Computed values

## cubic AgF6HgRb2 in Fm-3m
DFT (r2SCAN) results
DOS at EF: 0.22 per eV per atom

## monoclinic Ag2Cl8Sb in C2/m
r²SCAN+rVV10 results
DOS at EF: 0.15 per eV per atom

## orthorhombic CrTa3 in Immm
DFT (r2SCAN) results
DOS at EF: 0.91 per eV per atom

## cubic Mg11Rh2 in I-43m
DFT (r2SCAN) results
DOS at EF: 0.45 per eV per atom